[PBE+D3] rock-salt NaCl [Fm-3m], +1.5% uniaxial strain along [111]: softest optical mode frequency at q = 0 (negative if unstable) = 146.8 cm⁻¹, relative permittivity εr (electronic contribution, averaged over directions) = 2.496, long-wavelength refractive index n∞ averaged over polarisation directions = 1.580, birefringence (ne − no) = 0.003; vs experiment: unstrained NaCl (cubic, Fm-3m): electronic permittivity = 2.25; unstrained NaCl (halite, cubic, Fm-3m): refractive index = 1.544 (at 589 nm)
[PET-MAD-S 1.6 (machine-learned potential)] barium calcium tungsten selenide (Ba₂CaWSe₆) [I4/m]: softest optical mode frequency at q = 0 (negative if unstable) = 27.29 cm⁻¹
[GGA-PBE] Li4GeSiTe6 [Cm]: heat of formation = -0.52 eV atom⁻¹
[r2SCAN+D3(BJ)] magnesium cadmium tin oxide (MgCd₂SnO₄) [Amm2], -1% uniaxial strain parallel to [010]: CBM effective mass = 0.37 mₑ
[GGA-PBE] CaH2 [P4/nmm], at 16 GPa: enthalpy with the P42/mnm phase taken as zero = -338.9 meV/atom
[PBE+D3(BJ)] ordered Sc₂Se₁.₅Te₁.₅ [P2/m]: heat of formation = -1.41 eV atom⁻¹
[SevenNet-0 (machine-learned potential)] Pb3S2Se [P-3m1], -0.75% uniaxial strain along [0001]: softest optical mode frequency at q = 0 (negative if unstable) = 32.83 cm⁻¹
[GLLB-SC] Si₂GeO₆ [C222]: theoretical bandgap energy = 7.81 eV
[GGA-PBE] CuNaH₂S₂ [Pccm]: cell volume per atom = 17.1 Å³ per atom
[r²SCAN] KCo₂Zn₉ intermetallic [P6/mmm], at a pressure of 3 GPa (remark: doubtful: the cell's symmetry or starting geometry may have kept it from a lower structure): lattice parameter along the a axis = 7.912 angstrom, cell parameter along the c axis = 3.624 angstrom, ρ_calc = 6.299 g/cm3, mean NN distance = 2.467 angstrom, shortest bond length from K to its first coordination sphere = 3.422 angstrom, maximum first-shell bond length around potassium = 3.956 angstrom
[rev-vdW-DF2] iron selenide (FeSe) [F4̄3m] (remark: not the ground state): ρ_calc = 6.193 g/cm3, mean NN distance = 2.273 angstrom, lattice parameter along the a axis = 5.249 angstrom, smallest separation between any iron atom and another atom = 2.273 angstrom; vs experiment: FeSe (P4/nmm): density = 6.7 g/cm³ (300 K)
[MACE-MPA-0 (machine-learned potential)] strontium hafnium ruthenium oxide (Sr₂HfRuO₆) [P4/mcc], under biaxial strain of -1.2% in the (001) plane: E(ε) − E(0) = 3.147 meV/atom, avg. in-plane stress (+ = tension) = -3.185 GPa